Simulation summary

## a-In-Ge-O (In:Ge = 5:1) containing an H_i defect, Δμ = 0 relative to ½H2, EF = CBM, sample 6 with 155 atoms
HISS results
remark: a learned potential made the glass; the activation energy is too high, to judge by measurements on In-Ga-Zn oxides
formation energy of the most stable site plus percolation barrier for migration, charge +1: 0.19 eV

## a-In-Zn-O (In:Zn = 1:2) containing an H_i defect, Δμ = 0 relative to ½H2, EF = CBM, sample 6 with 156 atoms
DD-PBE0 results
remark: a learned potential made the glass; the activation energy is too high, to judge by measurements
formation energy of the most stable site plus percolation barrier for migration, charge +1: 0.38 eV

## amorphous indium tin zinc oxide (In:Sn:Zn = 1:1:1 in atomic ratio) with interstitial hydrogen, Δμ = 0 relative to ½H2, EF = CBM, sample 3 with 150 atoms
r2SCAN results
remark: a learned potential made the glass; the activation energy is too high, to judge by measurements on In-Ga-Zn oxides
formation energy of the most stable site plus percolation barrier for migration, charge +1: -0.30 eV

## interstitial H in amorphous In-Ga-Zn oxide (In:Ga:Zn = 2:1:3), 162-atom sample no. 7, Fermi level at the conduction band minimum, against ½H2
r2SCAN results
remark: a learned potential made the glass; the activation energy is too high, to judge by measurements
formation energy of the most stable site plus percolation barrier for migration, charge +1: 0.01 eV

## amorphous indium gallium zinc oxide (In:Ga:Zn = 5:1:3 in atomic ratio) with interstitial hydrogen, averaged across samples, EF at the CBM, relative to half the H2 energy
HSE06 results
remark: a learned potential made the glass; the activation energy is too high, to judge by measurements
formation energy of the most stable site plus percolation barrier for migration, charge +1: -0.07 eV

## interstitial H in amorphous In-Sn oxide (In:Sn = 5:1), 155-atom sample no. 1, Fermi level at the conduction band minimum, against ½H2
HSE06 (relaxed in HSE06) results
remark: a learned potential made the glass; the activation energy is too high, to judge by measurements on In-Ga-Zn oxides
formation energy of the most stable site plus percolation barrier for migration, charge +1: -0.37 eV